Simulation summary

According to TPSS, the P_Te defect (next to 1 Cd and 3 Zn) in Cd3HgZn2Te6 (Pm, monoclinic) (1 in 12) (remark: doubtful: it includes the strain energy of another functional's geometry) has a substitution energy E_sub of 1.3 eV.

At the PBEsol level, CsSrBi (P4/nmm, tetragonal) shows a V/N of 48 Å^3/atom.

At the SevenNet-0 (machine-learned potential) level, Mn4Co8PbSb3 (Pm-3m) shows a V/N of 14 Å^3/atom.

At the PBEsol level, the Au_Zn defect (site 2 of 3) in CaSc2Zn9 (C2/m, monoclinic) (1 in 27) shows a density of states N(E) averaged over approximately E_F ± 0.4 eV of 0.602 states/eV per atom.

At the r2SCAN+D3(BJ) level, the neutral Sc_Al defect in Sc2GaAl2N5 (R-3m, rhombohedral) (40-atom cell, from the pure elements) shows a formation energy of -1.3 eV.

At the r²SCAN level, a neutral Ga-on-Ge antisite (5-fold site) in Ba2AgGa4Ge3 (P-4m2) (30-atom cell) shows a density of states N(E) averaged over approximately E_F ± 0.4 eV of 0.322 states/eV per atom.

According to HSE06+SOC, TaP (I41md, tetragonal) has a calculated energy gap between occupied and unoccupied states of 0.028 eV.

At the HSE06 level, the neutral V_F defect (next to 1 Ag, 1 Bi and 1 Sr) in SrAg2BiF8 (P-1, triclinic) (36-atom cell) (remark: doubtful: the average over energy may be far from the value at the Fermi level itself, and can even change the other way) shows a density of states N(E) averaged over approximately E_F ± 0.4 eV of 0.352 states/eV per atom.